{"formula": "Ir3Pd5", "sg": "No. 65", "xc": "TPSS", "remark": "doubtful: it includes the strain energy of another functional's geometry", "energy relative to the P4/mmm structure [meV/atom]": -1.46}
{"formula": "Ba2FeNbO6", "sg": "No. 225", "xc": "DFT (LDA)", "remark": "doubtful: it includes the strain energy of another functional's geometry", "energy relative to the P4/mmm structure [meV/atom]": -1.82}
{"formula": "VPd2Au", "sg": "Cmcm", "xc": "HISS", "remark": "not the ground state; doubtful", "energy relative to the P4/mmm structure [meV/atom]": -374.0}
{"formula": "Au2CdZn", "sg": "No. 123", "case": "Cmmm starting structure", "xc": "PBEsol+D3(BJ)", "remark": "doubtful: it includes the strain energy of another functional's geometry", "energy relative to the P4/mmm structure [meV/atom]": 51.78}